DFT results

When an extra He atom in amorphous Ti35Al15N50 (mean over cells, no tunneling) is calculated with RPBE + harmonic transition-state theory on rescaled r²SCAN geometries and vibrations (remark: not checked against measurements; the glass itself settled at a site, which makes this unsure; leaves out a cell with no converged saddle; for H in metallic glasses such barriers are mostly above the measured ones; a learned potential made the glass; may be off by several orders of magnitude), the log₁₀[D(25 °C)/(m²/s)] is -39.4, the log₁₀[D(100 °C)/(m²/s)] is -32.8 and the log₁₀[D(400 °C)/(m²/s)] is -21.1.
We ran r²SCAN + harmonic transition-state theory on N_i diffusion in hafnium diboride (P6/mmm) (in the fastest direction, within the (001) plane) (remark: not checked against measurements; a lower path may have been missed) and found that its log10 diffusivity (m²/s, T = 100 °C) is -23.7, its log10 diffusivity (m²/s, T = 400 °C) is -16.3, its log10 diffusivity (m²/s, T = 800 °C) is -12.9, its effective activation energy of diffusivity, −kB d(ln D)/d(1/T), at 400 °C is 1.22 eV and its base-10 logarithm of the Arrhenius prefactor for diffusion in m²/s at 400 °C is -7.2.